At the optB88-vdW level, orthorhombic ScAgHfSe4 (Imma, #74) (remark: doubtful: it includes the strain energy of another functional's geometry) shows a heat of formation of -1.24 eV/atom. According to r2SCAN meta-GGA, orthorhombic Cu2CdSnS4 (Pmm2, #25) (remark: doubtful: it includes the strain energy of another functional's geometry) has a heat of formation of -0.49 eV/atom. According to DFT (PBEsol), tetragonal MgSc3Pt2 (P4/mmm, #123) has a heat of formation of -0.84 eV/atom. According to PET-OMat-S (machine-learned potential), hexagonal CaAgSb (P-6m2, #187) has a heat of formation of -0.65 eV/atom. According to PET-OMat-S (machine-learned potential), trigonal FeCoSi (P3m1, #156) has a heat of formation of -0.41 eV/atom. According to WC, monoclinic La4CuO7 (C2/m, #12) (remark: doubtful: it includes the strain energy of another functional's geometry) has a heat of formation of -3.10 eV/atom. According to r2SCAN meta-GGA, orthorhombic Sc3Ga (Immm, #71) has a heat of formation of -0.38 eV/atom. At the LAK level, LaGaO3 (Imma) (remark: doubtful: it includes the strain energy of another functional's geometry) shows a heat of formation of -3.05 eV/atom. According to DFT (PBEsol), Pb2YFe3O8 (P4/mmm) (remark: doubtful) has a heat of formation of -1.66 eV/atom. According to TM, Co6HfZrTiSi6 (Fmm2) (remark: doubtful: it includes the strain energy of another functional's geometry) has a heat of formation of -0.82 eV/atom. At the r2SCAN meta-GGA level, tetragonal Sc5Ag4Sn (P4/mmm, #123) shows a heat of formation of -0.35 eV/atom. At the r2SCAN meta-GGA level, monoclinic ordered In0.625Ga0.375As (C2/m, #12) shows a heat of formation of -0.10 eV/atom. At the MS2 level, trigonal LiGeBiSe3 (P3m1, #156) shows a heat of formation of -0.54 eV/atom. According to AM05, Mg2HfPO6 (R3) (remark: doubtful: it includes the strain energy of another functional's geometry) has a heat of formation of -2.46 eV/atom. According to HSE06 hybrid DFT, orthorhombic La3Pd4Hg4 (Immm, #71) has a heat of formation of -0.78 eV/atom. According to r2SCAN meta-GGA, orthorhombic TiVCr2N4 (Pmmm, #47) has a heat of formation of -1.17 eV/atom. At the MS-B86bl level, hexagonal YRu3B2 (P6/mmm, #191) shows a heat of formation of -0.46 eV/atom. At the MACE-MPA-0+D3(BJ) (machine-learned potential) level, trigonal Sn3S2Se4 (P-3m1, #164) (P-3m1 atomic arrangement with 17% mixed pairs) shows a heat of formation of -0.45 eV/atom. According to HSE06 hybrid DFT, tetragonal Sn2CuTe2F2 (P-4m2, #115) has a heat of formation of -0.93 eV/atom. According to r2SCAN meta-GGA, orthorhombic ZrBi2Sb (Cmc21, #36) has a heat of formation of -0.28 eV/atom. At the DFT (PBEsol) level, orthorhombic ordered In0.8Ga0.2As0.1P0.1Sb0.8 (C222, #21) shows a heat of formation of -0.09 eV/atom. According to BEEF-vdW, BaZn2Si (Cmcm) has a heat of formation of -0.22 eV/atom. At the r2SCAN+rVV10 level, rhombohedral Pt2Ga5 (R-3m, #166) shows a heat of formation of -0.48 eV/atom. At the DFT-LDA level, tetragonal Fe2Ni5Zn (I4/mmm, #139) (remark: doubtful: it includes the strain energy of another functional's geometry) shows a heat of formation of -0.08 eV/atom.